Simulation summary

Q: What does r2SCAN+rVV10 give for BrLa3O4 in Cmcm, #63?
A: The V/N is 20.6 Å³ per atom.